Calculated properties

Q: What does GGA-PBEsol give for the (553) surface plane of cubic cobalt (Co) [Fm-3m] (unreconstructed (111) vicinal) (remark: not checked against measurements)?
A: The work function is 4.8 eV.
When Co (fcc, Fm-3m) is measured, the work function is 5 eV.

Q: What does PBEsol on rescaled r²SCAN geometries give for one additional S atom incorporated in an amorphous TiN matrix (not ZPE-corrected, mean across cells) (remark: not checked against measurements; a site's energy may be too low, if the glass itself settled; a most stable site has a host atom moved to another place, and a lower one may have been missed; an unconverged hop may be higher; one hop may have a higher saddle; for H in metallic glasses such barriers are mostly above the measured ones; a learned potential made the glass)?
A: The activation energy of the diffusion coefficient is 4.86 eV.

Task: estimate the r²SCAN result for an O atom (bonded to 2 In, 1 Ga and 1 Zn; 2.78 Å from the defect) at an O vacancy with one H 2.3 Å away (charge -1; as H on metal; the missing O was bonded to 1 In and 2 Ga; the metals nearest to the vacant site are Ga at 1.7 Å, In at 1.7 Å, Ga at 2.2 Å, Zn at 3.2 Å and In at 3.2 Å) in amorphous In-Ga-Zn oxide (In:Ga:Zn = 2:1:1) (remark: such values missed their lab check; a learned potential made the glass; it may ionize in a larger cell; metals trap two of the electrons, and in HSE06 such forms are almost never as stable as charge +1).
Answer: ¹⁷O C_Q -2.38 MHz and asymmetry parameter η of the electric field gradient tensor 0.32

Q: What does TASK on r²SCAN geometries give for α-Ga2O3 (R-3c) with 1.56 % of the Ga atoms substituted by Al, i.e. 6.5×10²⁰ Al per cm³ (neutral dopants in a periodic supercell, undoped r2SCAN lattice parameters, without SOC) (remark: not checked against measurements)?
A: The number of free carriers each dopant contributes to the host bands is 0.00.

Q: What does LAK on r²SCAN geometries give for a Zn atom (bonded to 4 O at 1.94 to 2.21 Å) in amorphous InZnO_x (In/Zn = 1/5) (melt-quench model no. 4, without defects) (remark: such values missed their lab check; a learned potential made the glass; the sign means little, as η is near 1)?
A: The QCC C_Q for Zn-67 is 14.2 MHz.

Q: What does DD-r²SCAN give for interstitial N in HfZrO4 [Pc] (net spin 0 μB at charge +5 and 1 μB at charge +4, in a metastable form at charge +4) (remark: one charge is never the lowest (negative U); an unsure charge correction; the carrier changes its orbital on the way; one vibration describes it poorly; a lower structure may be missing; the host also self-traps holes; such barriers missed their lab check, and real ones can be far lower)?
A: The classical barrier for hole capture at charge state +4 (configuration-coordinate diagram) is 0.15 eV.

Q: What does r²SCAN give for O trapped at a vacancy of Si in Ti3SiC2 [P63/mmc] (O next to 3 Ti)?
A: The O vibrational energy ħω (lowest of three modes, frozen host lattice) is 53 meV, the second-lowest of the three local vibrational mode energies of O (host atoms fixed) is 53 meV and the highest O vibrational frequency ħω in the rigid-lattice approximation is 56 meV.

Task: estimate the transition-state theory on HSE06-D3(BJ)//r²SCAN+rVV10 result for the reaction H(g) + SiH2Cl* → SiH2* + HCl(g) (abstraction by a radical) at a surface C atom on otherwise H-covered diamond(001)-2×1 (neighbouring C atom carrying H, lateral cell area 1.01 nm²) (remark: r2SCAN+rVV10 missed its lab check on barriers).
Answer: decadic logarithm of the rate per available site in 1/s, from the gas phase over the barrier, at 1 Torr and 700 °C 2.2, decadic logarithm of the rate per available site in 1/s, from the gas phase over the barrier, at 1 Torr and 900 °C 2.8 and decadic logarithm of the rate per available site in 1/s, from the gas phase over the barrier, at 1 Torr and 1100 °C 3.2

Q: What does r²SCAN+rVV10//rev-vdW-DF2 give for atomic Ni adsorbed on Si-terminated NiSi2(111) precovered with 10.4 Si per nm² (1.15 nm² cell) (remark: the same calculation in rev-vdW-DF2 missed its lab check on clean surfaces)?
A: The formation energy against Ni(s) is -0.04 eV and the change in adsorption energy relative to the clean surface (positive = weaker binding) is 0.24 eV.

Task: estimate the rev-vdW-DF2 result for solid Fe(C5F5)(C5H5) (C5F5 has SMILES Fc1c(F)c(F)[c-](F)c1F) (molecular crystal, space group P21/m, 2 formula units per primitive cell) (remark: this method missed its lab check on differences between like compounds; this functional's sublimation energies depend on the pseudopotentials).
Answer: static energy of sublimation ΔE_sub, phonons and molecular vibrations excluded 80.2 kJ mol⁻¹, molar sublimation enthalpy Δ_subH_m(298 K) 75.0 kJ mol⁻¹, E_coh (relative to isolated molecules at the in-crystal geometry) 80.6 kJ mol⁻¹ and single-molecule energy change on optimisation in vacuo from the solid-state geometry -0.4 kJ mol⁻¹

Q: What does optB88-vdW//rev-vdW-DF2 give for the reaction Sc(acac)3* → Sc(CH3C(O)CHC(CH2)O)(acac)2* + H* on Al/Sc-terminated Al3Sc(111) precovered with 2.5 CH3CH(CH2)CH3 per nm² (2.03 nm² cell, acac: acetylacetonate) (remark: the same calculation in rev-vdW-DF2 missed its lab check on clean surfaces' barriers; it binds differently on the clean surface)?
A: The ΔE_a,app (covered − clean), with gas-phase reference states is 0.69 eV.

Q: What does r²SCAN+rVV10 give for a free-standing wurtzite (P6_3mc) AlN(11-20) slab with 10 cation layers (4 H2O adsorbed on each surface per 27 Å² cell) (remark: not checked against measurements)?
A: The mean bond length of NH bound to 3 cations (inside the film) is 1.89 Å and the mean Bader charge of NH bound to 3 cations (inside the film) is -1.62 e.

Task: estimate the DD-PBE0 result for interstitial F in amorphous InGaZnO4 of low density (4.75 g/cm³) (at a site where it rests at charge -1 as a fluoride ion, with F bonded to In at 2.10 Å, In at 2.23 Å, Fermi level at the conduction band minimum, against ½F2) (remark: a learned potential made the glass; not checked against measurements; one site in one model; includes a lasting rearrangement of the glass).
Answer: energy of formation for charge state -1 -4.58 eV

Task: estimate the PBEsol on HSE06 geometries result for a Ca-for-Ga substitution in β-gallium oxide (charge 0, spin 1/2, on the Ga site with 6 O at a mean 2.00 Å, about C1 symmetry, nucleus: O with 3 Ga at 1.84 to 1.97 Å, 2.81 Å from the atom with the most spin).
Answer: ¹⁷O Fermi contact term -10.1 MHz, anisotropic part b of the ¹⁷O hyperfine interaction (A∥ = a_iso + 2b) -15.8 MHz, e²qQ/h for ¹⁷O 3.44 MHz and Voronoi atomic spin population ρ 0.101 electrons

Task: estimate the HSE06 on r²SCAN geometries result for an In atom (bonded to 5 O; 3.28 Å from the defect) at interstitial H (charge +1; as a hydroxyl; nearest metals Zn at 2.4 Å, In at 2.5 Å, Zn at 2.5 Å, In at 2.9 Å and Zn at 3.1 Å) in amorphous InZnO_x (In/Zn = 2/1) (remark: such values missed their lab check, which had only other elements; a learned potential made the glass).
Answer: C_Q (e²qQ/h) of ¹¹⁵In 160 MHz

Q: What does DD-PBE0 on HSE06 geometries give for Al on Si's site next to interstitial Na in α-quartz SiO2 [P3221] (charge +1, spin 1/2, about C1 symmetry, nucleus: Si with 4 O at 1.60 to 1.62 Å, 3.57 Å from the atom with the most spin) (remark: HSE06, which gave the structure, may spread the hole too far; the isotropic part lacks core polarization)?
A: The ²⁹Si Fermi contact term is 7.80 MHz and the ²⁹Si anisotropic hyperfine parameter b (with A∥ = a + 2b) is -0.29 MHz.

Q: What does RPBE//rev-vdW-DF2 give for the reaction Co(tmeda)Cl2* → Co(CH3N(CH2)CH2CH2N(CH3)CH3)Cl2* + H* on Si-terminated CoSi2(111) precovered with 2.7 N(CH3)2 per nm² (1.49 nm² cell, tmeda: tetramethylethylenediamine) (remark: further bonds break past the saddle)?
A: The energy of the activated complex relative to the reactant in the gas phase is 3.18 eV.

Task: estimate the r²SCAN+rVV10//rev-vdW-DF2 result for IrF6 adsorbed on Ir(211) with a precoverage of 6.4 CH3 nm⁻² (slab cell with a surface area of 1.09 nm²) (remark: the same calculation in rev-vdW-DF2 missed its lab check on clean surfaces).
Answer: adsorption energy E_ads (negative = bound) -2.98 eV

Task: estimate the PBEsol ΔSCF on HSE06+D3(BJ) geometries result for an O atom (bonded to 3 Hf at 1.97 to 2.20 Å; 2.1 Å from the defect's centre; 3.3 Å into the amorphous HfO2 from the interface) at an O vacancy (charge 0; 4.2 Å into the amorphous HfO2 from the interface) in a stack of amorphous HfO2 on monolayer WS2 (remark: atoms' shifts narrowly missed their lab check; one small model of the interface).
Answer: O 1s core-level shift relative to the same atom in the defect-free structure 0.35 eV, initial-state term of ΔE_B(O 1s) relative to the same atom in the defect-free model 0.42 eV and contribution of final-state screening to the oxygen 1s XPS shift compared with the same atom without the defect -0.07 eV

Task: estimate the HSE result for a regular N atom near the interface of nitrided SiO2 on the polar faces of 4H-SiC (1.0 Å into the 4H-SiC from interface 2, the C face, (000-1), of 4H-SiC against nitrided SiO2, total charge +1, reaction: H in a bond of the channel → H on the interface's N) (remark: one path at one site in one model; not checked against measurements).
Answer: reverse energy barrier 0.87 eV

Q: What does HISS give for the N–H complex (N_O–H_i) in c-indium oxide (net spin moment: 0 μB for charge +2, 1 μB for charge +1, metastable defect configuration for charge +2) (remark: one charge is never the lowest (negative U); a lower electronic state was found; from an extrapolated curve; such values missed their lab check)?
A: The lattice relaxation energy in charge state +1, starting from the relaxed structure of charge state +2 is 4.28 eV.

Task: estimate the optB86b-vdW on r²SCAN geometries result for Ni migration by the vacancy mechanism in NbN [P-6m2] (on Nb's site, paired with a vacancy of Nb) (remark: not checked against measurements; activation energies built on it missed their lab check).
Answer: barrier to migration parallel to the (001) plane 2.64 eV, upper bound on the migration barrier for three-dimensional diffusion 3.48 eV and energy of the highest solute–vacancy exchange transition state above the lowest-energy solute–vacancy pair 1.42 eV

Q: What does RPBE//rev-vdW-DF2 give for the reaction HCHO* → HCO* + H* on Mo(110) precovered with 12.5 CO per nm² (1.12 nm² cell) (remark: the barrier may be too high, as the path starts above the reactants' lowest state)?
A: The reverse activation energy relative to the separately adsorbed products is 0.73 eV and the ΔE_a,app (covered − clean), with gas-phase reference states is 2.43 eV.

Q: What does ωB97X-D3(BJ) give for the vapor-phase ligand metathesis of SnCl2 with AlI3 giving SnClI and AlClI2?
A: The distance between the Sn and Cl atoms of the reacting bond in the first reactant is 2.35 Å, the Mayer bond order of the first reactant's reacting tin–chlorine bond is 1.01, the q_Hirshfeld(Sn) in the first reactant is 0.49 e, the R_Al–I (reacting bond in reactant 2) is 2.43 Å, the Al-I Mayer BO (reacting bond, reactant 2) is 1.29 and the Hirshfeld charge at the Al center of the second reactant is 0.35 e.

Q: What does ωB97X-D3(BJ) give for the Ta(CH3)3Cl2 + PH3 → Ta(CH3)2(PH2)Cl2 + CH4 protolysis transition state in the gas phase (singlet pathway)?
A: The r_Ta–C (breaking bond) is 2.36 Å, the breaking-bond Ta-C MBO is 0.72, the r_H–P (breaking bond) is 1.66 Å, the breaking-bond H-P MBO is 0.46, the length of the forming Ta–P bond is 2.53 Å and the Mayer bond order of the incipient Ta···P bond is 0.81.

Task: estimate the ωB97M-V//ωB97X-D3(BJ) result for the gas-phase dissociation Ti(SiH3)(NMe2)3 → Ti(NMe2)3 + SiH3 (remark: not checked against measurements).
Answer: bond dissociation energy at 0 K 2.39 eV

Q: What does r²SCAN+rVV10 give for the reaction Si-O + HF → Si-F + H-O of one molecule with one Si-O bond in a-CaMgSi2O6 (a single typical 1.65 Å bond between the attacked Si (bound to 4 O) and the leaving O (bound to 2 Si, bond angle 121°)) (remark: this method missed its lab check on reaction energies; a learned potential made the glass; other bonds change too; the search is unsure in glasses with a metal)?
A: The Δ_rE relative to the infinitely separated molecule and glass, negative if exoergic is 0.22 eV.

Q: What does transition-state theory on rev-vdW-DF2//r²SCAN+rVV10 give for the reaction F* + BF2* → BF3 (ligand's removal by a reducing agent's fragment; following BF3 → BF2* + F*; the grafted B is bonded to three Ta of the surface) on bare Ta(110) (1.23 nm² cell) (remark: not checked against measurements; the products lie above the transition state)?
A: The decadic logarithm of the kinetic constant for passing over the barrier, k in s⁻¹, at 100 °C is 3.1, the decadic logarithm of the kinetic constant for passing over the barrier, k in s⁻¹, at 200 °C is 5.0, the decadic logarithm of the kinetic constant for passing over the barrier, k in s⁻¹, at 300 °C is 6.2 and the decadic logarithm of the kinetic constant for passing over the barrier, k in s⁻¹, at 400 °C is 7.1.

Task: estimate the RPBE on rescaled r²SCAN geometries result for cleavage fracture on a (10-10) plane decorated with Re_Ta substitutional defects in hexagonal tantalum nitride (TaN) [P-6m2] (WC-type lattice, Re density 2.95 nm⁻² or 1 in 4 primitive plane cells, charge-neutral cell, cut between atomic layers 1.70 Å apart, exposing N on one side and Ta on the other) (remark: not checked against measurements; may be of another magnetic state; the clean faces are a reconstruction, which may need heat to form).
Answer: segregation energy per Re atom from the bulk to the relaxed fracture surface (negative for an embrittler) -0.90 eV, relative change in relaxed W_sep vs. the pure crystal -14.4 % and energy per unit cross-sectional area to cleave into two relaxed surfaces 2.50 J/m^2

Task: estimate the LAK on r²SCAN geometries result for an O atom (bonded to 3 In and 1 Zn; 3.46 Å from the defect) at an O vacancy with one H 3.6 Å away (charge -1; as H on metal; the missing O was bonded to 2 In, 1 Ga and 1 Zn; the metals nearest to the vacant site are Zn at 1.8 Å, In at 1.8 Å, Zn at 2.5 Å, In at 2.7 Å and In at 3.5 Å) in a-InGaZnO (In:Ga:Zn = 4:1:1) (remark: such values missed their lab check; a learned potential made the glass; it may ionize in a larger cell; metals trap two of the electrons, and in HSE06 such forms are almost never as stable as charge +1).
Answer: ¹⁷O C_Q 2.38 MHz

Q: What does r²SCAN give for diffusion of the pair of substitutional B and a vacancy on Si sites along the (112)[1-10] symmetric tilt grain boundary in C11b MoSi2 (remark: not checked against measurements)?
A: The segregation energy relative to the same defect in bulk MoSi2 (negative = favourable) is -3.07 eV.

Task: estimate the ωB97M-V with measured sublimation enthalpies result for the reaction Ru(CH3)Cp(CO)2(g) + 23/4 NH3(g) → Ru(s) + 23/4 HCN(g) + 2 CO(g) + 37/4 H2(g) + 1/4 CH4(g) (remark: this method missed its lab check).
Answer: ΔH_rxn(298 K) 10.52 eV